Within r2SCAN with semicore states, a Zn atom (bonded to 4 O at 1.98 to 2.04 Å) in non-crystalline In-Zn oxide of metal composition In:Zn = 1:5 (defect-free, quenched sample 1) (remark: such values missed their lab check; a learned potential made the glass) is found to have a zinc-67 quadrupolar coupling C_Q of -18.7 MHz.
Within r2SCAN with semicore states, a Zn atom (bonded to 4 O at 1.91 to 2.22 Å) in low-density amorphous InGaZnO4 (5.24 g/cm³) (defect-free, quenched sample 3) (remark: such values missed their lab check; a learned potential made the glass; the sign means little, as η is near 1) is found to have a zinc-67 quadrupolar coupling C_Q of 32.4 MHz.